{"formula": "Ni7Cu", "sg": "Fm-3m", "xc": "PBEsol+SOC", "mean density of states in a window of roughly ±0.2 eV centred on EF [states/eV per atom]": 1.385, "maximum spin magnetic moment on a single atom [μB]": 0.593, "maximum absolute local orbital moment [μB]": 0.048}